Calculated properties

Compound; System; Theory; Remark; Energy released per atom when isolated adatoms aggregate into the cluster (positive if exothermic) [eV]; Reaction energy for cluster(N) → cluster(N−1) + isolated adatom, all adsorbed [eV]; E_form per atom (vs. bulk metal) [eV]; Energy released per atom on forming the adsorbed cluster from free gas-phase atoms (positive if exothermic) [eV]; E_2 + E_2 − E_N (adsorbed clusters, N the total number of atoms) [eV]
a 4-atom Au cluster on bare GaN(10-10); lowest form found, unreacted with the surface; r2SCAN+rVV10; "this method missed its lab check; a larger cell may hold a lower, longer shape"; 0.74; 1.06; 0.79; 3.03; 0.54